Crystal, Symmetry, Method, Density ρ [g/cm3], Energy relative to the most stable decomposition products [meV atom⁻¹], Crystal binding energy relative to isolated atoms [eV per atom]
MgCdZn2Se4, I-4, r2SCAN+rVV10, 4.90, 14, 3.10